Crystal; System; Theory; Remark; Cr 2p3/2 chemical shift from chromium bonded to 6 C in the free Cr(CO)6 molecule, vacuum-referenced by adding the adsorbate-free surface's work function [eV]
bare NiSi (010) substrate (Pnma axes, b < a, c); "Cr atom (in C5CrO5; bonded to 5 C, and to Si and Ni of the surface) of reacted Cr(CO)6 (split into C5CrO5 (on Ni and Si) and CO (on Ni)), adsorbed at a surface density of 0.89 × 10¹⁴ per cm²"; PBEsol ΔSCF on r2SCAN+rVV10 geometries; "not checked against measurements; the thin slab distorts; the surface is metastable, as it has a lower form; other products may be lower; less sure for a transition metal in a compound"; -2.39